{"formula": "C-type yttrium oxide", "case": "F_O–Hf_Y complex, charge -1, spin 1/2, on the Y site with 6 O at a mean 2.28 Å, about C1 symmetry, nucleus: Y with 6 O at 2.23 to 2.36 Å, 3.76 Å from the atom with the most spin", "xc": "r²SCAN on HSE06 geometries", "remark": "hardly checked against measurements for such a metal; the orbital term is left out, and may be large; the isotropic part lacks core polarization", "isotropic hyperfine constant a of yttrium-89 [MHz]": -14.8, "⁸⁹Y uniaxial hyperfine constant (A∥ − a_iso)/2 [MHz]": -2.64}